First-principles data

clean TiN(100), F atom (in F5Mo; bonded to Mo, and to Ti of the surface; one of 4 alike) of the adsorbed product of the step MoF6 → MoF5* + F*, surface coverage 0.86 nm⁻²; RPBE ΔSCF on r2SCAN+rVV10 geometries (remark: not checked against measurements; the program warned about the relaxation's electronic state; may be in another magnetic state; the product may have lower forms); F 1s binding energy shift relative to F bonded to Mo in gas-phase MoF6 (work function of the adsorbate-free surface added): -5.96 eV